Relaxed structures from a DFT study of these cases:
- the etch step (*Si)(*SiH)SiF2 + F2(g) → (*SiH)SiF3 + *SiF (F2 breaking the Si-Si back bond; once the site has reacted with 1 HF) on Si(110), with one H on each top Si atom
- the etch step F2(g) → F (on the site's neighbour Si) + F (on the site's own Si), with the surface's Si-Si parted (the first reaction of F2 near the Si-Si back bond of (*Si)(*SiH)SiF2; once the site has reacted with 1 HF) on Si(110), with one H on each top Si atom

They can include metastable forms, forms that only their symmetry keeps from distorting, and reference structures, such as a clean host or a free molecule. Many lattices were held, and may come from another functional. Learned potentials proposed many of the starting structures, and made any amorphous part.

A slab (4 F, 24 H and 60 Si atoms), relaxed in r2SCAN+rVV10 with the first 24 atoms held:
88
Lattice="11.531 0 0 0 10.8715 0 0 0 27.5" pbc="T T F"
H 0 0.874 6
H 3.844 0.874 6
H 7.687 0.874 6
H 1.922 3.203 6
H 5.766 3.203 6
H 9.609 3.203 6
H 0 6.309 6
H 3.844 6.309 6
H 7.687 6.309 6
H 1.922 8.639 6
H 5.766 8.639 6
H 9.609 8.639 6
Si 0 0 7.214
Si 3.844 0 7.214
Si 7.687 0 7.214
Si 1.922 4.077 7.214
Si 5.766 4.077 7.214
Si 9.609 4.077 7.214
Si 0 5.436 7.214
Si 3.844 5.436 7.214
Si 7.687 5.436 7.214
Si 1.922 9.513 7.214
Si 5.766 9.513 7.214
Si 9.609 9.513 7.214
Si 3.852 1.365 9.123
Si 7.684 1.362 9.134
Si 11.515 1.375 9.114
Si 1.922 2.709 9.119
Si 9.598 2.726 9.126
Si 0.003 6.79 9.122
Si 3.851 6.792 9.121
Si 7.686 6.785 9.136
Si 9.611 8.143 9.119
Si 1.924 8.153 9.122
Si 5.772 8.154 9.125
Si 5.764 2.731 9.154
Si 3.857 0.014 11.042
Si 11.507 0.032 11.029
Si 1.928 4.061 11.035
Si 0.006 5.411 11.025
Si 3.838 5.431 11.036
Si 5.78 9.526 11.033
Si 9.612 9.5 11.031
Si 1.901 9.579 10.989
Si 5.767 4.062 11.118
Si 9.607 4.061 11.061
Si 7.684 5.417 11.057
Si 7.708 10.87 11.05
Si 3.753 6.933 12.832
Si 0.01 6.794 12.909
Si 9.6 8.099 12.919
Si 5.749 8.157 12.933
Si 1.85 8.251 12.889
Si 3.861 1.342 12.986
Si 7.731 1.295 13.014
Si 0.008 1.363 12.972
Si 1.944 2.711 12.961
Si 5.81 2.657 13.044
Si 9.618 2.721 13
Si 7.652 6.764 12.973
H 5.012 4.973 14.351
Si 3.716 5.632 14.727
Si 1.958 4.112 14.842
Si 0.056 5.467 14.834
Si 9.658 9.417 14.832
Si 9.682 4.131 14.89
Si 7.748 5.461 14.936
Si 1.917 9.524 14.857
Si 5.765 9.47 14.866
Si 7.739 10.724 14.894
Si 3.858 10.834 14.885
Si 11.519 10.843 14.865
Si 6.202 3.699 15.146
F 7.154 2.631 15.904
H 0.073 6.348 16.041
H 3.954 6.372 15.994
H 9.706 8.536 16.039
H 1.906 8.588 16.022
H 3.865 0.84 16.094
H 11.468 0.83 16.087
H 2.019 3.305 16.095
H 9.75 3.285 16.116
H 7.757 6.371 16.119
H 5.732 8.566 16.056
H 7.824 0.542 16.203
F 5.027 3.687 16.26
F 6.797 4.467 18.185
F 8.137 4.616 18.577

A slab (4 F, 24 H and 60 Si atoms), relaxed in r2SCAN+rVV10 with the first 24 atoms held:
88
Lattice="11.531 0 0 0 10.8715 0 0 0 27.5" pbc="T T F"
H 0 0.874 6
H 3.844 0.874 6
H 7.687 0.874 6
H 1.922 3.203 6
H 5.766 3.203 6
H 9.609 3.203 6
H 0 6.309 6
H 3.844 6.309 6
H 7.687 6.309 6
H 1.922 8.639 6
H 5.766 8.639 6
H 9.609 8.639 6
Si 0 0 7.214
Si 3.844 0 7.214
Si 7.687 0 7.214
Si 1.922 4.077 7.214
Si 5.766 4.077 7.214
Si 9.609 4.077 7.214
Si 0 5.436 7.214
Si 3.844 5.436 7.214
Si 7.687 5.436 7.214
Si 1.922 9.513 7.214
Si 5.766 9.513 7.214
Si 9.609 9.513 7.214
Si 3.852 1.365 9.123
Si 7.685 1.362 9.133
Si 11.515 1.375 9.113
Si 1.923 2.709 9.119
Si 9.599 2.725 9.125
Si 0.004 6.79 9.122
Si 3.852 6.792 9.12
Si 7.687 6.785 9.135
Si 9.612 8.143 9.119
Si 1.924 8.153 9.122
Si 5.772 8.154 9.124
Si 5.765 2.73 9.154
Si 3.858 0.015 11.041
Si 11.508 0.032 11.029
Si 1.929 4.061 11.035
Si 0.007 5.411 11.025
Si 3.84 5.43 11.035
Si 5.781 9.526 11.032
Si 9.614 9.5 11.03
Si 1.903 9.579 10.989
Si 7.709 10.87 11.05
Si 5.769 4.062 11.118
Si 9.608 4.061 11.059
Si 7.686 5.416 11.055
Si 3.755 6.933 12.831
Si 0.011 6.794 12.909
Si 9.602 8.099 12.919
Si 5.75 8.157 12.932
Si 1.852 8.25 12.887
Si 3.862 1.342 12.986
Si 7.733 1.295 13.013
Si 0.01 1.363 12.972
Si 1.946 2.711 12.963
Si 5.812 2.657 13.044
Si 9.62 2.721 12.999
Si 7.654 6.765 12.97
H 5.015 4.972 14.35
Si 3.72 5.633 14.727
Si 1.962 4.113 14.845
Si 0.059 5.468 14.835
Si 9.659 9.417 14.832
Si 9.685 4.131 14.889
Si 7.751 5.462 14.933
Si 1.919 9.523 14.856
Si 5.767 9.47 14.865
Si 7.74 10.724 14.893
Si 3.859 10.834 14.884
Si 11.522 10.842 14.865
Si 6.206 3.699 15.146
F 7.16 2.633 15.903
H 0.074 6.349 16.041
H 3.961 6.372 15.993
H 9.707 8.537 16.039
H 1.908 8.587 16.021
H 3.864 0.837 16.094
H 11.472 0.828 16.087
H 2.029 3.311 16.099
H 9.754 3.283 16.113
H 7.758 6.374 16.114
H 5.734 8.567 16.055
H 7.824 0.543 16.202
F 5.033 3.688 16.26
F 6.903 4.466 18.184
F 8.278 4.595 18.441

A slab (4 F, 24 H and 60 Si atoms), relaxed in r2SCAN+rVV10 with the first 24 atoms held:
88
Lattice="11.531 0 0 0 10.8715 0 0 0 27.5" pbc="T T F"
H 0 0.874 6
H 3.844 0.874 6
H 7.687 0.874 6
H 1.922 3.203 6
H 5.766 3.203 6
H 9.609 3.203 6
H 0 6.309 6
H 3.844 6.309 6
H 7.687 6.309 6
H 1.922 8.639 6
H 5.766 8.639 6
H 9.609 8.639 6
Si 0 0 7.214
Si 3.844 0 7.214
Si 7.687 0 7.214
Si 1.922 4.077 7.214
Si 5.766 4.077 7.214
Si 9.609 4.077 7.214
Si 0 5.436 7.214
Si 3.844 5.436 7.214
Si 7.687 5.436 7.214
Si 1.922 9.513 7.214
Si 5.766 9.513 7.214
Si 9.609 9.513 7.214
Si 3.851 1.366 9.123
Si 7.684 1.362 9.133
Si 11.515 1.376 9.113
Si 1.922 2.709 9.119
Si 9.598 2.726 9.125
Si 0.003 6.79 9.121
Si 3.852 6.792 9.12
Si 7.686 6.785 9.136
Si 9.611 8.143 9.119
Si 1.924 8.152 9.121
Si 5.772 8.153 9.124
Si 5.765 2.731 9.155
Si 3.857 0.014 11.04
Si 11.508 0.032 11.028
Si 1.928 4.062 11.035
Si 0.006 5.411 11.024
Si 3.838 5.431 11.034
Si 5.781 9.526 11.031
Si 9.613 9.499 11.031
Si 1.901 9.579 10.987
Si 7.708 10.869 11.049
Si 5.767 4.062 11.12
Si 9.607 4.061 11.059
Si 7.685 5.416 11.058
Si 3.752 6.936 12.828
Si 0.009 6.793 12.91
Si 9.601 8.101 12.921
Si 5.748 8.158 12.933
Si 1.849 8.251 12.886
Si 3.86 1.339 12.986
Si 7.731 1.294 13.013
Si 0.01 1.362 12.972
Si 1.946 2.71 12.962
Si 5.809 2.655 13.045
Si 9.619 2.718 12.997
Si 7.653 6.767 12.974
H 5.016 4.979 14.338
Si 3.718 5.634 14.722
Si 1.963 4.111 14.844
Si 0.059 5.465 14.835
Si 9.657 9.42 14.835
Si 9.685 4.127 14.887
Si 7.751 5.457 14.934
Si 1.917 9.521 14.856
Si 5.765 9.471 14.867
Si 7.738 10.727 14.894
Si 3.856 10.832 14.884
Si 11.521 10.843 14.866
Si 6.198 3.703 15.145
F 7.132 2.643 15.934
H 0.071 6.346 16.042
H 3.961 6.374 15.987
H 9.706 8.539 16.041
H 1.905 8.583 16.019
H 3.858 0.838 16.091
H 11.473 0.831 16.088
H 2.032 3.308 16.098
H 9.748 3.282 16.113
H 7.758 6.352 16.129
H 5.734 8.566 16.055
H 7.821 0.553 16.199
F 5.015 3.717 16.253
F 4.409 2.331 18.223
F 3.985 1.465 19.247

A slab (4 F, 24 H and 60 Si atoms), relaxed in r2SCAN+rVV10 with the first 24 atoms held:
88
Lattice="11.531 0 0 0 10.8715 0 0 0 27.5" pbc="T T F"
H 0 0.874 6
H 3.844 0.874 6
H 7.687 0.874 6
H 1.922 3.203 6
H 5.766 3.203 6
H 9.609 3.203 6
H 0 6.309 6
H 3.844 6.309 6
H 7.687 6.309 6
H 1.922 8.639 6
H 5.766 8.639 6
H 9.609 8.639 6
Si 0 0 7.214
Si 3.844 0 7.214
Si 7.687 0 7.214
Si 1.922 4.077 7.214
Si 5.766 4.077 7.214
Si 9.609 4.077 7.214
Si 0 5.436 7.214
Si 3.844 5.436 7.214
Si 7.687 5.436 7.214
Si 1.922 9.513 7.214
Si 5.766 9.513 7.214
Si 9.609 9.513 7.214
Si 3.852 1.365 9.123
Si 7.685 1.363 9.132
Si 11.515 1.376 9.113
Si 1.923 2.709 9.119
Si 9.599 2.726 9.125
Si 0.004 6.79 9.121
Si 3.852 6.792 9.12
Si 7.686 6.785 9.136
Si 9.612 8.143 9.118
Si 1.925 8.153 9.122
Si 5.772 8.153 9.125
Si 5.765 2.731 9.155
Si 3.858 0.014 11.041
Si 11.508 0.031 11.028
Si 1.93 4.061 11.035
Si 0.008 5.411 11.022
Si 3.84 5.432 11.036
Si 5.781 9.525 11.033
Si 9.614 9.499 11.029
Si 1.902 9.579 10.989
Si 7.709 10.868 11.046
Si 5.768 4.062 11.119
Si 9.608 4.062 11.058
Si 7.684 5.417 11.058
Si 3.755 6.936 12.832
Si 0.011 6.793 12.907
Si 9.602 8.098 12.916
Si 5.75 8.162 12.938
Si 1.851 8.252 12.889
Si 3.861 1.339 12.988
Si 7.733 1.294 13.007
Si 0.01 1.361 12.972
Si 1.946 2.71 12.961
Si 5.811 2.653 13.043
Si 9.62 2.719 12.995
Si 7.652 6.767 12.974
H 5.009 4.968 14.336
Si 3.717 5.632 14.724
Si 1.958 4.113 14.842
Si 0.055 5.466 14.831
Si 9.66 9.415 14.828
Si 9.682 4.127 14.885
Si 7.747 5.456 14.933
Si 1.919 9.523 14.859
Si 5.769 9.477 14.873
Si 7.745 10.727 14.887
Si 3.858 10.835 14.89
Si 11.521 10.842 14.865
Si 6.192 3.703 15.142
F 7.142 2.645 15.927
H 0.068 6.347 16.038
H 3.967 6.365 15.991
H 9.705 8.536 16.036
H 1.904 8.583 16.021
H 3.857 0.841 16.099
H 11.467 0.829 16.086
H 2.022 3.311 16.097
H 9.747 3.282 16.112
H 7.756 6.352 16.129
H 5.74 8.577 16.066
H 7.852 0.557 16.186
F 5.015 3.693 16.249
F 6.181 1.444 17.919
F 5.685 0.658 18.976

A slab (4 F, 24 H and 60 Si atoms), relaxed in r2SCAN+rVV10 with the first 24 atoms held:
88
Lattice="11.531 0 0 0 10.8715 0 0 0 25" pbc="T T F"
H 0 0.874 6
H 3.844 0.874 6
H 7.687 0.874 6
H 1.922 3.203 6
H 5.766 3.203 6
H 9.609 3.203 6
H 0 6.309 6
H 3.844 6.309 6
H 7.687 6.309 6
H 1.922 8.639 6
H 5.766 8.639 6
H 9.609 8.639 6
Si 0 0 7.214
Si 3.844 0 7.214
Si 7.687 0 7.214
Si 1.922 4.077 7.214
Si 5.766 4.077 7.214
Si 9.609 4.077 7.214
Si 0 5.436 7.214
Si 3.844 5.436 7.214
Si 7.687 5.436 7.214
Si 1.922 9.513 7.214
Si 5.766 9.513 7.214
Si 9.609 9.513 7.214
Si 3.842 1.359 9.125
Si 7.691 1.358 9.122
Si 11.524 1.366 9.122
Si 1.92 2.72 9.128
Si 5.765 2.712 9.119
Si 9.605 2.725 9.126
Si 0.003 6.792 9.126
Si 3.844 6.796 9.128
Si 7.689 6.791 9.144
Si 5.767 8.147 9.123
Si 9.615 8.147 9.126
Si 1.921 8.154 9.125
Si 11.527 0.015 11.04
Si 1.924 4.088 11.04
Si 5.762 4.083 11.027
Si 9.608 4.087 11.042
Si 1.908 9.527 11.03
Si 5.772 9.501 11.038
Si 7.703 10.838 11.012
Si 3.85 10.859 11.033
Si -0.001 5.445 11.052
Si 3.839 5.446 11.053
Si 7.682 5.437 11.082
Si 9.625 9.491 11.051
Si 7.727 1.308 12.923
Si 0.021 1.395 12.945
Si 5.807 2.631 12.864
Si 9.609 2.718 12.942
Si 3.81 6.841 12.948
Si 3.852 1.337 12.954
Si 1.96 2.731 12.952
Si 7.642 6.788 13.024
Si 11.521 6.79 12.983
Si 9.589 8.147 12.992
Si 1.889 8.189 12.952
Si 5.744 8.172 12.977
F 5.913 3.544 14.205
Si 0.005 0.046 14.85
Si 3.844 -0.001 14.884
Si 7.688 0.003 14.872
Si 9.659 4.045 14.869
Si 1.985 4.074 14.872
Si 0.046 5.374 14.864
Si 5.766 9.533 14.888
Si 1.905 9.556 14.866
Si 9.629 9.565 14.877
Si 3.64 5.712 14.983
Si 8.027 5.708 15.099
H 4.967 5.225 15.389
H 8.816 6.769 15.802
H 3.193 6.705 15.997
H 0.001 0.917 16.064
H 3.841 0.896 16.078
H 7.676 0.919 16.052
H 1.988 3.209 16.088
H 9.653 3.161 16.071
H 0.025 6.23 16.088
H 5.776 8.643 16.088
H 1.86 8.7 16.087
H 9.687 8.756 16.127
F 6.056 3.706 16.997
Si 6.827 5.087 16.991
F 5.857 6.18 17.601
F 7.988 4.912 18.062
